Computed values

Hf1 Zr1, (112̄0) slab, about 10 Å thick, with magnesium in place of the outermost hafnium
functional: PBE
electronic DOS in a window of about ±0.2 eV centered on the Fermi energy: 1.091 states/eV per atom

trigonal C1 Ge2 Sn3 [P3m1], (112̄0) face, film thickness 6.2 Å
functional: PBE
remark: doubtful
electronic DOS in a window of about ±0.2 eV centered on the Fermi energy: 0.290 states/eV per atom

C40 TaGe₂, (0001) face, film thickness 9.0 Å
functional: PBE
electronic DOS in a window of about ±0.2 eV centered on the Fermi energy: 0.794 states/eV per atom

CoPtAl2 [Pmc21], (010) surface, 15.5 Å film
functional: PBE
electronic DOS in a window of about ±0.2 eV centered on the Fermi energy: 0.722 states/eV per atom